Calculated properties

Al₅PAsSb₃ (Imm2, no. 44) by sX-LDA → computed smallest direct gap 1.258 eV
Cd₆SSe₅ (P31m, no. 157) by PBEsol → volume 27.6 Å³ per atom
Ti₂MnRh₂AuAlGa (I2₁2₁2₁, no. 24) by TM → density of states within about 0.4 eV of the Fermi level 0.418 states/eV per atom
Mg₃Sc₂SiO₈ (Cm, no. 8), point defect Bi_Mg (site 1 of 3), sublattice concentration 1/6 by HSE06 → computed widest gap near the Fermi level 2.791 eV, computed gap between filled and empty levels 1.516 eV, net spin moment of the cell 1 μB, largest spin moment on one atom 0.142 μB
KLaSSe(112̄0) surface (R3m, no. 160), 10.8 Å thick film by PBEsol → electron affinity 2.33 eV
Co₃AgCu₃(112̄0) surface (R3m, no. 160), 6.4 Å thick film by MS-PBEl → net moment 0.79 μB per atom
In3N2P (P1), Ge substituting for N (site 3 of 4), 1 in 8 by r²SCAN → lattice constant a 3.708 Å, lattice constant b 6.307 Å, lattice constant c 10.21 Å, mean distance from the doped site to its 4 nearest neighbours 2.559 Å, change in volume per atom 5.056 %
La₄Zn₂In (R3̄m, no. 166), neutral point defect La_Zn, 28-atom supercell, elemental reference states by SevenNet-l3i5 (machine-learned potential) → defect formation energy 0.89 eV
MgCd₃Zn₂Te₆ (Cm, no. 8) by HSE06 → volume 32.8 Å³ per atom
Ta₃B₂As (P6₃/mmc, no. 194), neutral point defect Taᵢ, 36-atom supercell, elemental reference states by PBEsol → defect formation energy 7.00 eV
ScNbB₃(001) surface (Cmcm, no. 63), 6.2 Å thick film by PBEsol → work function 3.80 eV
AuGa(110) surface (Pnma, no. 62), 6.2 Å thick film by LDA (remark: doubtful: it includes the strain energy of another functional's geometry) → surface energy 1.14 J/m²